Relaxed structures from a DFT study of these cases:
- solid Fe2(C4H8S2)(CO)6 (C4H8S2 has SMILES CCC([S-])C[S-]); molecular crystal, an ordered model of a disordered crystal
- gaseous Fe2(C4H8S2)(CO)6 (C4H8S2 has SMILES CCC([S-])C[S-]); an ordered model of a disordered crystal

They can include metastable forms, forms that only their symmetry keeps from distorting, and reference structures, such as a clean host or a free molecule. Many lattices were held, and may come from another functional.

The crystal (Fe2(C4H8S2)(CO)6), relaxed in rev-vdW-DF2 with the lattice free:
{"group": "P-1", "cell": {"a": 9.51, "b": 11.157, "c": 15.238, "alpha": 91.01, "beta": 100.69, "gamma": 114.15}, "sites": [["C", "2i", 0.0608, 0.5239, 0.6479], ["C", "2i", 0.0809, 0.6786, 0.1537], ["C", "2i", 0.1221, 0.9281, 0.592], ["C", "2i", 0.1352, 0.1406, 0.6699], ["C", "2i", 0.1384, 0.3095, 0.1125], ["C", "2i", 0.1529, 0.1037, 0.176], ["C", "2i", 0.1922, 0.6418, 0.7093], ["C", "2i", 0.2205, 0.6546, 0.2037], ["C", "2i", 0.2522, 0.989, 0.7683], ["C", "2i", 0.2829, 0.338, 0.2831], ["C", "2i", 0.3097, 0.1251, 0.4641], ["C", "2i", 0.3181, 0.2535, 0.9685], ["C", "2i", 0.3454, 0.5149, 0.7852], ["C", "2i", 0.3478, 0.627, 0.7292], ["C", "2i", 0.3606, 0.8845, 0.2934], ["C", "2i", 0.3704, 0.3442, 0.5547], ["C", "2i", 0.3711, 0.7824, 0.2306], ["C", "2i", 0.376, 0.0697, 0.0477], ["C", "2i", 0.38, 0.6972, 0.9675], ["C", "2i", 0.388, 0.717, 0.4651], ["Fe", "2i", 0.2659, 0.0646, 0.6673], ["Fe", "2i", 0.2862, 0.271, 0.1782], ["Fe", "2i", 0.4288, 0.2126, 0.5681], ["Fe", "2i", 0.4392, 0.2426, 0.0685], ["H", "2i", 0.0196, 0.4163, 0.8733], ["H", "2i", 0.035, 0.431, 0.6791], ["H", "2i", 0.0424, 0.7332, 0.1975], ["H", "2i", 0.0482, 0.461, 0.3677], ["H", "2i", 0.0937, 0.5115, 0.584], ["H", "2i", 0.111, 0.7351, 0.0963], ["H", "2i", 0.1584, 0.6548, 0.7733], ["H", "2i", 0.1931, 0.6056, 0.2646], ["H", "2i", 0.2113, 0.7329, 0.6764], ["H", "2i", 0.2444, 0.588, 0.1604], ["H", "2i", 0.2493, 0.4849, 0.8223], ["H", "2i", 0.2635, 0.8394, 0.329], ["H", "2i", 0.3308, 0.4271, 0.744], ["H", "2i", 0.3429, 0.9635, 0.2577], ["H", "2i", 0.3807, 0.6139, 0.6652], ["H", "2i", 0.407, 0.8264, 0.1696], ["O", "2i", 0.0275, 0.8387, 0.5431], ["O", "2i", 0.0414, 0.3361, 0.0714], ["O", "2i", 0.0541, 0.1948, 0.6711], ["O", "2i", 0.0657, 0.9935, 0.1728], ["O", "2i", 0.2304, 0.0696, 0.3953], ["O", "2i", 0.2389, 0.2599, 0.9024], ["O", "2i", 0.2417, 0.9396, 0.8348], ["O", "2i", 0.263, 0.6489, 0.9926], ["O", "2i", 0.2701, 0.6802, 0.4897], ["O", "2i", 0.2796, 0.3832, 0.3517], ["O", "2i", 0.3353, 0.4326, 0.5501], ["O", "2i", 0.3369, 0.9562, 0.0386], ["S", "2i", 0.46, 0.0345, 0.6184], ["S", "2i", 0.4674, 0.2611, 0.7169], ["S", "2i", 0.4726, 0.44, 0.1294], ["S", "2i", 0.4906, 0.2162, 0.2151]]}

A free molecule (10 C, 2 Fe, 8 H, 6 O and 2 S atoms), relaxed in rev-vdW-DF2:
28
pbc="F F F"
H -1.456 2.809 2.825
H -2.358 1.277 2.916
H -3.129 2.72 2.226
H -1.471 -0.645 1.729
H 0.059 -0.352 2.595
H -2.411 1.175 0.375
H -1.538 2.713 0.299
H 0.411 1.667 1.484
O 3.577 0.62 1.64
O 3.421 -3.157 -0.811
O 3.389 0.553 -2.834
O 0.033 -0.161 -4.241
O -3.161 -1.121 -1.239
O 0.149 -3.92 -2.295
C 2.962 0.13 0.783
C 2.865 -2.146 -0.69
C 2.845 0.099 -1.916
C -0.078 -0.545 -3.152
C -2.002 -1.116 -1.34
C -0.009 -2.817 -1.972
S 0.373 -1.645 0.61
S 0.366 0.905 -0.752
C -2.18 2.169 2.295
C -0.423 -0.329 1.606
C -1.668 1.798 0.901
C -0.334 1.047 0.954
Fe 2.009 -0.599 -0.515
Fe -0.242 -1.127 -1.483

A free molecule (10 C, 2 Fe, 8 H, 6 O and 2 S atoms), relaxed in rev-vdW-DF2:
28
pbc="F F F"
H -0.914 -2.894 1.544
H -2.666 -2.636 1.383
H -1.929 -2.76 2.997
H -1.179 1.657 1.696
H -2.271 1.769 0.291
H -2.423 -0.373 2.502
H -0.675 -0.605 2.607
H -2.274 -0.537 -0.014
O -2.375 0.474 -3.187
O 1.557 2.591 -3.643
O 1.589 -1.632 -3.533
O 3.647 -1.584 -0.43
O 1.899 0.697 3.006
O 3.643 2.646 -0.619
C -1.309 0.486 -2.723
C 1.059 1.771 -2.989
C 1.077 -0.785 -2.928
C 2.88 -0.738 -0.225
C 1.822 0.636 1.847
C 2.878 1.821 -0.335
S 0.028 1.986 -0.328
S 0.044 -0.907 -0.277
C -1.778 -2.371 1.979
C -1.348 1.301 0.667
C -1.565 -0.86 2.005
C -1.425 -0.222 0.618
Fe 0.302 0.51 -1.995
Fe 1.705 0.557 0.085
